DFT (r2SCAN) gives cubic Pt21Rh3Y8 [Fm-3m] a volume of 17 Å³/atom.
DFT (r2SCAN) predicts that hexagonal AgTaSc2C2 [P63/mmc] (remark: the magnetic order is undecided) has a net moment of 0.1 μB/atom.